Simulation summary

Crystal & Symmetry & Functional & Lattice constant a [Å] & Unit-cell parameter b [Å] & Unit-cell parameter c [Å] & ρ$_{calc}$ [g/cm3] & Average distance from each atom to its closest neighbor [Å] & Average bond length from Y to its 12 closest atoms [Å] \\
\hline
YLuLa6O2 & Pmma & r2SCAN meta-GGA & 7.325 & 5.175 & 14.64 & 6.759 & 2.799 & 3.668 \\